Computed values

DFT (r2SCAN) gives SrBeGe [#129] an incompressibility of 47 GPa.